Computed values

amorphous W52Ni37Al11
functional: r2SCAN
remark: a learned potential made the glass; some cells are partly ordered; this method failed its lab check
total thermal conductivity at 300 K: 5.38 W/(m K)
electronic thermal conductivity at 300 K: 4.87 W/(m K)
vibrational thermal conductivity at 300 K: 0.51 W/(m K)

a-Ni-Ir-P (18 at.% Ir and 18 at.% P, balance Ni)
functional: r2SCAN
remark: a learned potential made the glass; this method failed its lab check
total thermal conductivity at 300 K: 6.74 W/(m K)
electronic thermal conductivity at 300 K: 6.11 W/(m K)
vibrational thermal conductivity at 300 K: 0.63 W/(m K)